Calculated properties

Within HSE06 hybrid DFT, a (110)-oriented Al2IrRu3Ta2 surface [P4mm, no. 99] (8.7 Å slab) (remark: doubtful: it includes the strain energy of another functional's geometry) is found to have a surface energy per unit area of 2.28 J/m2.

a (11-20)-oriented GaZnRu2Sc4 surface [R-3m, no. 166] (11.4 Å slab) was studied in HSE06 hybrid DFT (remark: doubtful: it includes the strain energy of another functional's geometry), where its surface energy per unit area equals 1.59 J/m2.

Within PET-OMAD-S (machine-learned potential), the (100) surface of ZrSbSe [Immm] (5.6 Å film) is found to have a surface energy per unit area of 1.02 J/m2.

a (110)-oriented CoFe4Zr5 surface [P4/mmm, no. 123] (8.9 Å slab) was studied in EAM (force field), where its surface energy per unit area equals 2.28 J/m2.

Within r2SCAN meta-GGA, the (11-20) surface of ScTe [P63/mmc] (8.1 Å film) is found to have a surface energy per unit area of 0.71 J/m2.

Within SG4, a (001)-oriented BiZr surface [P4/nmm, no. 129] (12.6 Å slab) is found to have a surface energy per unit area of 0.35 J/m2.

a (001)-oriented InAg2 surface [Cmcm, no. 63] (12.0 Å slab) was studied in r2SCAN meta-GGA, where its surface energy per unit area equals 0.64 J/m2.

a (110)-oriented Fe2MnGe surface [F-43m, no. 216] (6.0 Å slab) was studied in DFT (PBEsol), where its surface energy per unit area equals 2.14 J/m2.